Formula	Symmetry	System	Method	A(¹³C) principal value (smallest in magnitude) [MHz]	¹³C hyperfine principal value A2 (intermediate in magnitude) [MHz]	Principal ¹³C hyperfine coupling constant of largest magnitude [MHz]	Core contribution to A_iso(¹³C) [MHz]
4H-silicon carbide	-	iridium on the silicon site, 4H polytype, charge 0, spin 1/2, on the hexagonal site of Si, about Cs symmetry, nucleus: C with 4 Si at 1.87 to 1.88 Å, 4.79 Å from the atom with the most spin	HSE06	9.56	9.63	13.3	-0.98
carbon (C)	Fd-3m	substitutional silver impurity, charge -1, spin 1, about C3v symmetry, nucleus: C with 4 C at 1.54 to 1.57 Å, 2.93 Å from the atom with the most spin, mean of 6 alike	HSE06	3.43	3.64	5.41	-0.46